Simulation summary

[rev-vdW-DF2] 4Hc-Se2Ta (remark: doubtful): density of states N(E) averaged over approximately E_F ± 0.4 eV = 0.656 states/eV per atom